Mo replacing Al near the interface of amorphous Al2O3 on a single MoS2 layer, a-Al2O3 side, 5.0 Å from interface 1, site with 4 O nearest neighbors
functional: HSE06+D3(BJ)
remark: one site in one model; shallow levels aren't counted; includes a wider rearrangement of the stack
charge state of lowest formation energy for EF at the MoS2 monolayer VBM: 2 e
stable charge state with the Fermi level at the conduction band minimum of monolayer MoS2: 1 e